Computed values

When CaZrO3 with the perovskite structure ((111) epilayer with +2% biaxial strain, sp. gr. P21/c) is calculated with r²SCAN+rVV10 (remark: not checked against measurements), the mean calcium–ligand distance is 2.457 Å, the minimum Ca bond distance d_min is 2.338 Å, the ECN of Ca is 6.3, the maximum Ca displacement from the ideal position is 0.31 Å, the mean zirconium–ligand distance is 2.107 Å and the minimum Zr bond distance d_min is 2.093 Å.

When perovskite CaTiO3 with 2 N for O and 1 O vacancy in 8 formula units (lowest arrangement found, stress-free, space group P1) is calculated with r²SCAN+rVV10 (remark: not checked against measurements), the mean calcium–ligand distance is 2.478 Å, the minimum Ca bond distance d_min is 2.268 Å, the ECN of Ca is 7.4, the maximum Ca displacement from the ideal position is 0.28 Å, the mean titanium–ligand distance is 1.942 Å and the minimum Ti bond distance d_min is 1.779 Å.

When Y-substituted CaTiO3 perovskite (2 Y replacing Ti, 1 O vacancy, 8-f.u. cell) (stress-free P1 structure, lowest-energy arrangement identified) is calculated with r²SCAN+rVV10 (remark: not checked against measurements), the mean calcium–ligand distance is 2.440 Å, the minimum Ca bond distance d_min is 2.232 Å, the ECN of Ca is 6.6, the maximum Ca displacement from the ideal position is 0.47 Å, the mean yttrium–ligand distance is 2.211 Å and the minimum Y bond distance d_min is 2.138 Å.

We ran r²SCAN+rVV10 on perovskite BaTiO3 with 6 Ba replaced by Ca in a supercell of 8 formula units (single stress-free SQS cell, P42mc) (remark: not checked against measurements) and found that its mean calcium–ligand distance is 2.503 Å, its minimum Ca bond distance d_min is 2.350 Å, its ECN of Ca is 8.1, its maximum Ca displacement from the ideal position is 0.45 Å, its mean barium–ligand distance is 2.778 Å and its minimum Ba bond distance d_min is 2.580 Å.

When the layered Ruddlesden-Popper perovskite Ca3Sn2O7 (stress-free, space group Cmc21) is calculated with r²SCAN+rVV10 (remark: not checked against measurements), the mean calcium–ligand distance is 2.382 Å, the minimum Ca bond distance d_min is 2.248 Å, the ECN of Ca is 5.8, the maximum Ca displacement from the ideal position is 0.40 Å, the mean tin–ligand distance is 2.066 Å and the minimum Sn bond distance d_min is 2.040 Å.

When the layered Ruddlesden-Popper perovskite Ca2TiO4 (film orientation: (001), biaxial strain: 0%, space group: Pbca) is calculated with r²SCAN+rVV10 (remark: not checked against measurements), the mean calcium–ligand distance is 2.407 Å, the minimum Ca bond distance d_min is 2.264 Å, the ECN of Ca is 6, the maximum Ca displacement from the ideal position is 0.18 Å, the mean titanium–ligand distance is 1.947 Å and the minimum Ti bond distance d_min is 1.937 Å.